Calculated properties

crystal & symmetry & system & method & remark & result \\
\hline
Mn-Fe-Ni compound MnFe$_{3}$Ni & R3m, #160 & - & PBEsol & doubtful & unit cell dimension a 2.424 Å; unit-cell edge length c 30.01 Å; crystallographic density D$_{x}$ 9.171 g/cm^3; average nearest-neighbor distance 2.399 Å; shortest interatomic distance 2.379 Å \\
As$_{4}$Be$_{2}$SiSn & I-4, #82 & substitutional Bi on the As site ($\mathrm{Bi_{As}}$), Bi doping level: 5% & HSE06 & - & unit cell dimension a 5.496 Å; unit-cell edge length c 11.02 Å; avg. dopant–NN distance (4 neighbors) 2.581 Å; volume change per atom 1.737 % \\
Y-Ta-Pd compound Y$_{3}$TaPd$_{12}$ & P4/mmm, #123 & - & r2SCAN & - & unit cell dimension a 4.051 Å; unit-cell edge length c 16.21 Å \\
hafnium aluminum nitride (Hf$_{3}$AlN) & Cmcm, #63 & substitutional B on the N site ($\mathrm{B_{N}}$), 1/6 substitution & r2SCAN & - & unit cell dimension a 3.328 Å; lattice constant b 11.36 Å; unit-cell edge length c 8.928 Å; avg. dopant–NN distance (6 neighbors) 2.316 Å; volume change per atom 1.556 % \\